* trigonal ScGeIO6 (space group P312, no. 149): DFT (PBEsol) (remark: without LO-TO splitting) highest phonon wavenumber at q = 0 (without LO–TO splitting) 617 cm^-1
* tetragonal ZrAu6Al (space group P4/mmm, no. 123): MACE-MPA-0 (machine-learned potential) (remark: without LO-TO splitting) highest phonon wavenumber at q = 0 (without LO–TO splitting) 175 cm^-1
* tetragonal MgPbMo2O8 (space group I-4, no. 82): MACE-MPA-0 (machine-learned potential) (remark: without LO-TO splitting) highest phonon wavenumber at q = 0 (without LO–TO splitting) 846 cm^-1
* rhombohedral CdGa4Sb4Se (space group R3m, no. 160): PET-MAD-S 1.6 (machine-learned potential) (remark: without LO-TO splitting) highest phonon wavenumber at q = 0 (without LO–TO splitting) 234 cm^-1
* trigonal Nb2Co8NiTi (space group P3m1, no. 156): SevenNet-0 (machine-learned potential) (remark: without LO-TO splitting) highest phonon wavenumber at q = 0 (without LO–TO splitting) 348 cm^-1
* trigonal YHBrI (space group P-3m1, no. 164): PET-MAD-S 1.6+D3(BJ) (machine-learned potential) (remark: without LO-TO splitting) highest phonon wavenumber at q = 0 (without LO–TO splitting) 1018 cm^-1
* trigonal NiCo2Pd (space group P3m1, no. 156): DFT (PBEsol) (remark: without LO-TO splitting) highest phonon wavenumber at q = 0 (without LO–TO splitting) 312 cm^-1
* rhombohedral InAl4N2P3 (space group R3m, no. 160): SevenNet-0 (machine-learned potential) (remark: without LO-TO splitting) highest phonon wavenumber at q = 0 (without LO–TO splitting) 676 cm^-1
* tetragonal YTiZr6Cu4 (space group I4mm, no. 107): MACE-MPA-0 (machine-learned potential) (remark: without LO-TO splitting) highest phonon wavenumber at q = 0 (without LO–TO splitting) 183 cm^-1
* rhombohedral NbTiCSi (space group R3m, no. 160): PET-MAD-S 1.6 (machine-learned potential) (remark: without LO-TO splitting) highest phonon wavenumber at q = 0 (without LO–TO splitting) 639 cm^-1
* ReCr8 (space group I4/mmm): PET-OMat-S (machine-learned potential) (remark: without LO-TO splitting) highest phonon wavenumber at q = 0 (without LO–TO splitting) 344 cm^-1
* monoclinic Sr2GaSiAs (space group P21/m, no. 11): PET-OMat-S (machine-learned potential) (remark: without LO-TO splitting) highest phonon wavenumber at q = 0 (without LO–TO splitting) 271 cm^-1
* tetragonal Tl2CdTiS4 (space group I-42m, no. 121): DFT (PBEsol) (remark: without LO-TO splitting) highest phonon wavenumber at q = 0 (without LO–TO splitting) 405 cm^-1
* rhombohedral GeSb2Se2Te2 (space group R-3m, no. 166): MACE-MPA-0 (machine-learned potential) (remark: without LO-TO splitting) highest phonon wavenumber at q = 0 (without LO–TO splitting) 155 cm^-1
* monoclinic C12H12S4 (space group P21/c, no. 14), P = 2 GPa: PET-MAD-S 1.6+D3(BJ) (machine-learned potential) (remark: doubtful: the cell isn't fully relaxed; without LO-TO splitting) highest phonon wavenumber at q = 0 (without LO–TO splitting) 3122 cm^-1
* rock-salt YN (space group Fm-3m): DFT (PBEsol) (remark: without LO-TO splitting) highest phonon wavenumber at q = 0 (without LO–TO splitting) 191 cm^-1
* cubic NaBaZrNbO6 (space group F-43m, no. 216): MACE-MPA-0 (machine-learned potential) (remark: without LO-TO splitting) highest phonon wavenumber at q = 0 (without LO–TO splitting) 816 cm^-1
* orthorhombic Co5Al6 (space group Immm, no. 71): DFT (PBEsol) (remark: without LO-TO splitting) highest phonon wavenumber at q = 0 (without LO–TO splitting) 405 cm^-1
* tetragonal Cd2LaInSi (space group I4mm, no. 107): PET-MAD-S 1.6 (machine-learned potential) (remark: without LO-TO splitting) highest phonon wavenumber at q = 0 (without LO–TO splitting) 301 cm^-1
* orthorhombic TiTaCo5Pt (space group Pmm2, no. 25): DFT (PBEsol) (remark: without LO-TO splitting) highest phonon wavenumber at q = 0 (without LO–TO splitting) 286 cm^-1
* monoclinic Ga3SbSe2Te4 (space group Pm, no. 6): MACE-MPA-0+D3(BJ) (machine-learned potential) (remark: doubtful: it relaxed to a cell whose proportions differ from the given one's by over 8%; without LO-TO splitting) highest phonon wavenumber at q = 0 (without LO–TO splitting) 185 cm^-1
* D024 HfPd3: DFT (PBEsol) (remark: without LO-TO splitting) highest phonon wavenumber at q = 0 (without LO–TO splitting) 223 cm^-1
* rhombohedral Zn2CrAl3O8 (space group R-3m, no. 166): rigid-ion Morse (force field) (remark: without LO-TO splitting) highest phonon wavenumber at q = 0 (without LO–TO splitting) 931 cm^-1
* monoclinic CdHfSiO5 (space group C2/c, no. 15): MACE-MPA-0 (machine-learned potential) (remark: without LO-TO splitting) highest phonon wavenumber at q = 0 (without LO–TO splitting) 938 cm^-1
* Ca2IrNi3P4 (space group P-4m2): PET-OMat-S (machine-learned potential) (remark: without LO-TO splitting) highest phonon wavenumber at q = 0 (without LO–TO splitting) 356 cm^-1
* In5AgSeS7 (space group R3m): PET-OMat-S (machine-learned potential) (remark: without LO-TO splitting) highest phonon wavenumber at q = 0 (without LO–TO splitting) 332 cm^-1
* hexagonal Hf2TaB6 (space group P6/mmm, no. 191): PET-MAD-S 1.6 (machine-learned potential) (remark: without LO-TO splitting) highest phonon wavenumber at q = 0 (without LO–TO splitting) 784 cm^-1
* Pd6Si (space group P4/mmm): r2SCAN meta-GGA (remark: without LO-TO splitting) highest phonon wavenumber at q = 0 (without LO–TO splitting) 363 cm^-1
* trigonal Cd3Zn3Se5Te (space group P3m1, no. 156): PET-MAD-S 1.6 (machine-learned potential) (remark: without LO-TO splitting) highest phonon wavenumber at q = 0 (without LO–TO splitting) 235 cm^-1
* Pb2RuTaO6 (space group P4/mmm): DFT (PBEsol) (remark: without LO-TO splitting) highest phonon wavenumber at q = 0 (without LO–TO splitting) 760 cm^-1
* monoclinic Au2MnF6 (space group C2/m, no. 12): PET-OMat-S (machine-learned potential) (remark: without LO-TO splitting) highest phonon wavenumber at q = 0 (without LO–TO splitting) 642 cm^-1
* tetragonal KCuIn2Se4 (space group I-42m, no. 121): MACE-MPA-0 (machine-learned potential) (remark: without LO-TO splitting) highest phonon wavenumber at q = 0 (without LO–TO splitting) 183 cm^-1